Simulation summary

Calculations on Ag$_3$Bi$_3$AlS$_8$ [R$\bar{3}$m, No. 166] with r2SCAN yield a total DOS at the Fermi energy calculated with SOC of 0.29 per eV per atom.

With r2SCAN, we obtain for Sc2PTe [R3m] a total DOS at the Fermi energy calculated with SOC of 0.53 per eV per atom.